Calculated properties

[r2SCAN+rVV10] AuGa5Te8 [No. 111]: volume = 30.5 Å³/atom
[a search for surface states (r2SCAN)] Ga2AlN3 [No. 44], face: (1 0 0): calculated total extent of surface states into the band gap = 0.49 eV, calculated energy by which filled surface states extend into the bandgap = 0.24 eV, calculated extension of empty surface states into the gap from the conduction band edge = 0.25 eV
[r2SCAN meta-GGA] (100)-oriented ZrNi4Sn surface [No. 216] (remark: on (100), C next to Ni, O to Zr): CO2 dissociated-state energy with the fragments next to each other (r2SCAN meta-GGA) = -1.39 eV
[r2SCAN meta-GGA] Mg8Pd40BiSb7 [I4/mmm], (110) surface: γ_surf = 1.39 J/m2
[r2SCAN+rVV10] michenerite (BiPdTe), neutral point defect V_{Te}, Te-rich chemical potentials: E_f = 1.88 eV
[r2SCAN+rVV10] Y2Hf2N3 [No. 12]: ρ = 9.11 g cm⁻³, decomposition energy (negative if stable) = 45 meV per atom, E_coh per atom = 6.94 eV per atom, electronic DOS g(EF) = 0.29 per eV per atom
[G0W0 with spin-orbit coupling] zinc-blende AlAs: calculated electronic band gap = 2.35 eV [expt.: band gap = 2.2 eV (298 K)]
[r2SCAN meta-GGA] (001)-oriented Sc5ZrCo4 surface [No. 123]: γ_surf = 0.99 J/m2
[r2SCAN+U] MgMnO3 [R-3]: ρ = 4.37 g cm⁻³, decomposition energy (negative if stable) = -5 meV per atom
[DFT (PBEsol)] Cu3Ge [P63/mmc]: ρ = 8.94 g cm⁻³, decomposition energy (negative if stable) = -12 meV per atom, electronic DOS g(EF) = 0.26 per eV per atom
[HSE06 with spin-orbit coupling] LiInS2 [No. 156]: minimum direct gap minus fundamental gap from HSE06 with spin-orbit coupling = 0.21 eV, HSE06 band gap reduction due to spin-orbit coupling = 0.01 eV
[r2SCAN meta-GGA] (111)-oriented Gd3MgO surface [No. 221]: γ_surf = 0.90 J/m2
[the study of a defect (r2SCAN, against HSE06's band edges)] Hf2ON2 [P1], interstitial F: mid-gap defect formation energy in the most favourable chemical-potential limit = 0.98 eV, formation energy of the interstitial with the Fermi level at midgap, referenced to the pure element = -3.53 eV
[r2SCAN meta-GGA] YCo3Ga2 [No. 191]: bulk elastic modulus = 131 GPa
[r2SCAN meta-GGA] MnFeGa2 [I4/mmm], (100) surface: γ_surf = 1.45 J/m2
[r2SCAN+rVV10] Ga5As3Te3 [Cm]: volume = 26.1 Å³/atom
[r2SCAN meta-GGA] Ba24Zr5RuO36 [No. 147] (remark: the magnetic order is undecided): maximum local magnetic moment = 1.19 μ_B, saturation magnetisation μ_0M_s = 0.02 T, energy by which FM order is favored over the best competing order = 0.0 meV per magnetic atom
[r2SCAN meta-GGA] InGaAsP [R3m], (01-18) surface: γ_surf = 0.60 J/m2
[r2SCAN, from the Fermi surface] Heusler Co2ZrAl: average plasma frequency = 3.96 eV
[r2SCANh] HgZn15Ge16O48 [No. 146]: volume = 9.9 Å³/atom
[r2SCAN meta-GGA] (103)-oriented Sc2GeO2 surface [No. 139] (remark: perhaps lowered by a distortion): γ_surf = 0.63 J/m2
[r2SCAN meta-GGA] CaPd6As4 [No. 187]: ρ = 8.74 g cm⁻³, decomposition energy (negative if stable) = 31 meV per atom, E_coh per atom = 4.03 eV per atom, electronic DOS g(EF) = 0.53 per eV per atom
[r2SCAN+rVV10] V5Mo4Al [No. 12]: bulk elastic modulus = 215 GPa
[G0W0 with spin-orbit coupling] calcite-type GaBO3: calculated electronic band gap = 7.37 eV
[r2SCAN meta-GGA] (001)-oriented Nb6GaC4 surface [No. 63]: γ_surf = 2.28 J/m2
[RPBE] (110)-oriented TiNb4Mo3 surface [No. 229], slab: large: RPBE adsorption energy of F = -1.91 eV
[r2SCAN meta-GGA] (110)-oriented HoTl surface [No. 221]: WF = 3.74 eV
[DFT-LDA] V3B2 [No. 127], point defect N_{i}: single-atom nitrogen binding energy in the host = 1.09 eV, V(host + one N atom) − V(host) = 6.0 Å3, N-induced change in net cell magnetic moment (one atom added) = 0.00 μ_B
[DFT (PBEsol)] Hf2BBi [No. 194]: net magnetization = 0.00 μB/atom
[HSE06 hybrid DFT] SmInS3 [No. 26]: volume = 23.2 Å³/atom
[HSE06 hybrid DFT] Y11RuF36 [No. 1]: calculated electronic band gap = 4.05 eV
[r2SCAN+rVV10] Co2Nb4Te13 [No. 12]: ρ = 6.87 g cm⁻³, decomposition energy (negative if stable) = 57 meV per atom, E_coh per atom = 4.02 eV per atom, electronic DOS g(EF) = 0.08 per eV per atom